DFT results

Heusler FeCo2Ge [Fm-3m]
functional: LDA
remark: doubtful
spin polarisation near the Fermi level: -66.32 %

(100)-oriented tetragonal GdPt2Ge2 surface [P4/nmm], 4.3 Å slab
functional: r²SCAN
spin polarisation near the Fermi level: -0.08 %
largest spin moment on one atom: 7.042 μB

cubic FeCo$_{2}$Si [Fm$\bar{3}$m, no. 225], W substituting for Fe, substituted fraction x = 1/8
functional: LDA
remark: doubtful
spin polarisation near the Fermi level: -54.93 %

(001) tetragonal Cu$_{8}$Fe surface [I4/mmm, no. 139], d$_{slab}$ = 3.5 Å
functional: GGA-PBEsol
remark: not the ground state
spin polarisation near the Fermi level: -59.31 %
largest spin moment on one atom: 2.930 μB

Np2Pd2In [P4/mbm], (100) surface, 3.8 Å film
functional: GGA-PBEsol
remark: not the ground state
spin polarisation near the Fermi level: 87.33 %
largest spin moment on one atom: 3.745 μB

orthorhombic LaTiO3 [Pnma], Ru substituting for Ti, 1 in 8
functional: GGA-PBEsol
spin polarisation near the Fermi level: 18.49 %

cubic GaCoIrSc [F$\bar{4}$3m, no. 216], Zr substituting for Sc, substituted fraction x = 1/8
functional: r2SCAN+rVV10
remark: doubtful
spin polarisation near the Fermi level: 17.64 %
net spin moment of the cell: 2.715 μB

monoclinic IrSr$_{3}$O$_{6}$ [C2/m, no. 12]
functional: GGA-PBEsol
spin polarisation near the Fermi level: 34.06 %
largest spin moment on one atom: 1.486 μB